Simulation summary

Compound, Symmetry, System, Functional, Result
CsH2I, "Pmmn, #59", ε_biax = +2.4% in the (001) plane, r2SCAN, longest Cs–neighbour distance in the first coordination sphere 4.123 Å; strain component in the direction normal to (001) -1.742 %
ordered Cs0.75Rb0.25Br, "Cmmm, #65", [001] axis strained uniaxially by +2%, r2SCAN, longest Cs–neighbour distance in the first coordination sphere 3.693 Å; mean strain normal to the load axis -0.733 %